Computed values

crystal	symmetry	system	theory	remark	result
Hf2TiGe2	P4/mbm	-	DFT (PBEsol)	without LO-TO splitting	highest-frequency Γ mode without LO–TO splitting 275 cm^-1
TiCoAl5	P4/mmm	neutral missing titanium atom (v_Ti), 28-atom cell, from the pure elements	HSE06 hybrid DFT	doubtful: it includes the strain energy of another functional's geometry	E_f 1.7 eV